DFT results

* NiSi(010) (clean surface, Pnma indexing, b = shortest axis), surface Ni atom (bonded to 4 Si, and to N of the adsorbate; level with the adsorbate-free surface's top heavy atom) beside reacted NF3 (split into N (on Ni and Si) and 3 × F (on Si)), θ = 0.89 nm⁻²: r2SCAN+rVV10 (remark: the thin slab distorts; the surface is metastable, as it has a lower form; other products may be lower) length of the shortest nickel–silicon bond 2.25 Å, maximum Ni–Si bond length 2.45 Å, Ni(surface)-N(adsorbate) bond distance 1.95 Å